Simulation summary

With HSE, we obtain for Te substituting for Sb (site 5 of 5) in In2Al6As3Sb5 [R3m] (1 in 15) (remark: doubtful: it includes the strain energy of another functional's geometry) a ΔE_sub of 0.48 eV.
Calculations on Ag substituting for Na in H3NNaO3P [P63] (sublattice concentration 1/6) with GGA-PBEsol yield a ΔE_sub of 3.65 eV.
With r²SCAN+D4, we obtain for Se substituting for Br in ordered CsCl0.75Br0.25 [Pm-3m] (sublattice concentration 1/4) a ΔE_sub of 3.34 eV.
Calculations on Sb substituting for P (site 2 of 4) in AsGa3InP3 [Cm] (sublattice concentration 1/12) with rMS-RPBEl (remark: doubtful: it includes the strain energy of another functional's geometry) yield a ΔE_sub of 0.78 eV.